Computed values

Q: What does HSE06@PBE give for GaAl₂AsSb₂ (Imm2, orthorhombic) (at p = 3 GPa)?
A: The computed band-gap energy is 1.20 eV.

Q: What does optB88-vdW give for Pt5Te4 (P21/c)?
A: The DOS near EF (about ±0.4 eV) is 0.370 states/eV per atom.

Q: What does rVV10 give for ε-TaN (P6̄2m, hexagonal) ((0001) in-plane biaxial strain of -1.5%)?
A: The DOS near EF (about ±0.2 eV) is 0.089 states/eV per atom.

Q: What does r²SCAN give for Co3Au3Al2 (Fmmm)?
A: The magnetic moment is 0.51 Bohr magnetons per atom.